DFT results

According to PET-OMAD-S (machine-learned potential), the (100) surface of LaHf2Ir2 (I4/mmm) (6.7 Å film) has a surface energy of 1.6 J/m2.
According to PBEsol+DMFT, hexagonal VMoN$_2$ (P$\bar{6}$m2, #187) has a largest lasting moment of a d shell in the paramagnet of 0.147 μB, a largest instantaneous moment of a d shell of 1.702 μB and a mass enhancement of the quasiparticles of 1.186.